Computed values

ScPt2Ag (I4/mmm)
functional: PBEsol
elastic Debye temperature: 305.0 K

TaNiSi (#216)
functional: PBEsol
density of states within about 0.2 eV of the Fermi level: 0.745 states/eV per atom
mean Fermi velocity: 3.787 10⁵ m/s
shear modulus (Hill average): 79.31 GPa
Young's modulus (Hill average): 210.5 GPa
elastic constant C11: 305.1 GPa
elastic constant C12: 151.4 GPa